First-principles data

Q: What does r²SCAN + T-matrix and Boltzmann transport give for Pt_Ga in zinc indium gallium oxide (ZnInGaO4) [R3m, No. 160] (ordered model, neutral, 1 unpaired electron, 1e20 defects/cm³) (remark: this method missed its lab check; leaves out scattering by the defect's spin or reorientation; the real, disordered material conducts heat much less well)?
A: The mean phonon-defect scattering rate from the force-constant change alone (0.5 THz) is 0.067 ns⁻¹, the mean phonon-defect scattering rate from the force-constant change alone (1 THz) is 1.3 ns⁻¹, the mean phonon-defect scattering rate from the force-constant change alone (1.5 THz) is 13 ns⁻¹, the mean phonon-defect scattering rate from the force-constant change alone (2 THz) is 86 ns⁻¹, the mean phonon-defect scattering rate from the force-constant change alone (3 THz) is 49 ns⁻¹ and the mean phonon-defect scattering rate from the force-constant change alone (4 THz) is 46 ns⁻¹.